Hf on Si's site next to interstitial F in alpha-quartz SiO2 in P3221 (net spin 0 μB at charge +1 and 1 μB at charge 0, in a metastable form at charge 0) was studied in HISS (remark: it has rearranged away from the named sites; the same atoms are lower as another defect; a lower electronic state was found; such values missed their lab check), where its classical (Franck-Condon) emission energy for radiative electron capture at charge +1 equals 0.33 eV and its vertical optical transition energy for hole ionization at q = +1 equals 8.65 eV. N on O's site next to a vacancy of O in beta-Ga2O3 in C2/m (on the O site with 4 Ga neighbours at a mean 2.01 Å and the O site with 3 Ga neighbours at a mean 1.87 Å, net spin 1 μB at charge +2 and 0 μB at charge +1, in a metastable form at charge +1) was studied in r2SCAN (remark: the host also self-traps holes; such energies were too low in their lab check), where its photon energy of vertical emission on hole capture at charge +1, if radiative equals 0.46 eV and its vertical optical transition energy for hole ionization at q = +2 equals 2.50 eV.